{"formula": "adsorbed CO2 on Mo(321)", "xc": "rev-vdW-DF2", "remark": "this method missed its lab check", "adsorption energy (negative if bound) [eV]": -2.07, "formation energy (against H2O(g), CH4(g) and H2(g)) [eV]": -0.09}
{"formula": "reaction Ru(CH3NC(CH2)NCH3)(Me-amd)* → Ru(Me-amd)* + CH3NC(CH2)NCH3* on Ru(10-11)", "case": "Me-amd: N,N'-dimethylacetamidinate", "xc": "RPBE//rev-vdW-DF2", "remark": "this method puts whole depositions too far uphill", "reaction energy (each species adsorbed separately) [eV]": 0.27}
{"formula": "vacancy-compensated Al-doped Pca2₁ Hf0.5Zr0.5O2, Al on 6.25% of cation sites and vacancies on 1.56% of O sites", "case": "biaxially strained (-1%) (111) film, single Hf15Zr15Al2O63 SQS, coherent polarization reversal, O-crossing path through Pbcm (cation planes traversed)", "xc": "DFT-PBEsol", "remark": "the same calculation in r2SCAN+rVV10 missed its lab check; real films switch at far lower fields", "intrinsic coercive field from the path's steepest slope (forward) [MV/cm]": 17.5, "intrinsic coercive field from the path's steepest slope (backward) [MV/cm]": 15.1}
{"formula": "interstitial H near the interfaces of the Hf0.5Zr0.5O2/SiO2 stack on Si(001)", "case": "2.0 Å into the amorphous Hf0.5Zr0.5O2 from interface 3, the second interface of SiO2 with Hf0.5Zr0.5O2, bonded to 1 O at charge +1, bonded to 1 Hf + 1 Zr at charge -1", "xc": "DFT-HSE06", "remark": "one site in one model", "net spin moment (charge state +1) [μB]": 0.00, "length of the H atom's shortest bond, to O (charge state +1) [Å]": 0.998, "intrinsic atomic orbital (IAO) charge of the H atom (charge state +1) [e]": 0.36}
{"formula": "breaking of the Ge-O bond in a cluster model of SiGe oxide, Ge(OH)3-OSiH3, on reaction with HBr in the aqueous phase", "case": "reactants plus 3 explicit H2O, preformed etchant complex conc. 1 M, associative mechanism", "xc": "r2SCAN-D4/SMD//B3LYP-D4", "remark": "this method missed its lab check", "Gibbs energy of the reactant complex relative to the separated reactants (25 °C) [kJ/mol]": 13.2, "Gibbs energy of the intermediate relative to the separated reactants (adduct, 25 °C) [kJ/mol]": 41.4, "Gibbs energy of the second transition state relative to the separated reactants (Ge-O breaks, 25 °C) [kJ/mol]": 45.8, "Gibbs energy of the product complex relative to the separated reactants (25 °C) [kJ/mol]": 24.7}
{"formula": "gas-phase reaction WO(OH)⁻ → WO + OH⁻", "xc": "ωB97M-V//ωB97X-D3(BJ)", "remark": "not checked against measurements; a ground state's spin is unsure", "dissociation energy at 0 K [eV]": 4.60}
{"formula": "dissociative attachment of a free electron to HfOF (gas phase, products HfO⁻ and F)", "xc": "B2GP-PLYP-D3(BJ)//ωB97X-D3(BJ)", "remark": "not checked against measurements", "thermochemical threshold energy at 0 K [eV]": 5.32}
{"formula": "NH3* + Cl* → NH2* + HCl* step on the (111) surface of NiSi with mixed Ni/Si termination", "xc": "rev-vdW-DF2", "remark": "not checked against measurements", "reaction energy (each species adsorbed separately) [eV]": 1.41}
{"formula": "rutile TiO2 with 1 Ti replaced by In and 1 by Sb in a supercell of 8 formula units", "case": "lowest-energy config. found, zero-stress cell, s.g. Cm, ideal-rutile axes a ≤ b, monodomain, const. strain, 0 K", "xc": "DFT-PBEsol", "remark": "the same calculation in r2SCAN+rVV10 missed its lab check; the cell is polar, so this may be a frozen ferroelectric's response; undoped rutile TiO2 comes out much too soft", "lowest principal static permittivity": 43.0, "middle principal static permittivity": 111, "highest principal static permittivity": 155}
{"formula": "electron-impact dissociative attachment of SF2Cl gas forming SFCl and F⁻", "xc": "r2SCAN-D4//ωB97X-D3(BJ)", "remark": "not checked against measurements", "thermochemical threshold energy at 0 K [eV]": -0.75}
{"formula": "wet-etch step in which HF in water breaks the Al-O bond of the Al2O3 cluster model AlF2(H2O)-OAl(OH)2(H2O)", "case": "3 added explicit waters, c(etchant) = 1 mol/L, via initial addition of the new group to the metal", "xc": "ωB97M-V/SMD//B3LYP-D4", "remark": "this method missed its lab check; the change with temperature is unreliable; the metal has fewer neighbors than in many solids, so may react far more easily than its film; the metal may hold too few waters; ωB97M-V's barriers on metals are below measured ones; forms with a further bridge, which can be much lower, were left out", "Gibbs energy barrier at 80 °C (largest rise from the reactants or any minimum reached first) [kJ/mol]": 27.9, "log10 of the Eyring rate per bond in s⁻¹ (80 °C, 1 mol/L of etchant)": 8.7}
{"formula": "bare AlN (10-10) substrate", "case": "Br atom (bonded to Al of the surface) of reacted HBr (split into Br (on Al) and H (on N)), coverage = 1.08/nm2", "xc": "HSE06 ΔSCF on r2SCAN+rVV10 geometries", "remark": "not checked against measurements; other products may be lower", "core-level Br 3d5/2 binding-energy shift (relative to Br bonded to H in gaseous HBr) [eV]": -3.76}
{"formula": "a-SiO2 (4.1 OH/nm²)", "case": "reaction O-H* + MoO2Cl2 → O-MoO2Cl* + HCl at a full inhibitor layer of methanesulfonic acid (bound by MeSO3H + OH* → CH3SO3* + H2O; 3.4 per nm²), 1.45 nm² slab cell, gas phase at 10 Pa", "xc": "transition-state theory on r2SCAN+rVV10", "remark": "not checked against measurements; one patch of a glass that a learned potential made; the slab has a lower form; with estimated vibrations", "log10 of the net rate per site in s⁻¹, ignoring competing reactions (250 °C)": -14.8, "log10 of the net rate per site in s⁻¹, ignoring competing reactions (400 °C)": -11.6, "log10 of the net rate per site in s⁻¹, ignoring competing reactions (550 °C)": -9.5}
{"formula": "pair of neutral N and In atoms in vacuum", "case": "lowest-energy state found, with respect to the isolated atoms", "xc": "scalar-relativistic Hartree-Fock", "remark": "not checked against measurements", "interaction energy (1.6 Å apart) [eV]": 4.012, "interaction energy (1.8 Å apart) [eV]": 1.239, "interaction energy (2 Å apart) [eV]": 0.020}
{"formula": "non-polar orthorhombic (Pbcn) HfO2 with La on 12.5% of the cation sites and F on 6.25% of the anion sites", "case": "stress-free, one quasi-random Hf28La4O60F4 cell", "xc": "HSE06 on r2SCAN+rVV10 geometries", "remark": "not checked against measurements", "highest filled level relative to the polar Pca21 phase's (aligned at the anions) [eV]": -0.26, "lowest empty level relative to the polar Pca21 phase's (aligned at the anions) [eV]": 0.26}
{"formula": "S adatom on free-standing monolayer TiS3", "xc": "r2SCAN+rVV10", "most stable charge with Fermi level in mid gap [e]": 0.00}